First-principles data

We ran ωB97M-V//r2SCAN+rVV10 on WCl6 on fluorinated α-Al2O3(0001) with 15.3 bridging F/nm² (coverage 0.73 per nm², intact) (remark: not checked against measurements) and found that its adsorption energy (negative if bound) is -0.41 eV.